monoclinic ordered PtSi0.25Ge0.75 (Pm) | DFT (PBE) | DOS near E_F (about ±0.2 eV): 0.258 states/eV per atom
rhombohedral IrCu2Sn (R3m), at 2.5 GPa | r2SCAN meta-GGA | DOS near E_F (about ±0.2 eV): 0.253 states/eV per atom